Within DFT (r2SCAN), an O atom (neighbours Ga at 1.84 Å (which has 4 O), Ga at 1.91 Å (4 O), Zn at 2.00 Å (4 O); 3.77 Å from the defect) at an O vacancy holding one H (charge 0; as H on metal; the missing O was bonded to 1 In, 1 Ga and 1 Zn; nearest metals Ga at 1.3 Å, Zn at 2.2 Å, In at 2.3 Å, In at 3.1 Å and Ga at 3.5 Å) in amorphous InGaZnO4 (cooled at 270 K/ps) (remark: a learned potential made the glass; it may ionize in a larger cell; this form is never the stable one in HSE06) is found to have a site-projected s spin magnetisation (PAW sphere) of 0.005 electrons and a p-orbital spin population in the atom's PAW sphere of 0.028 electrons.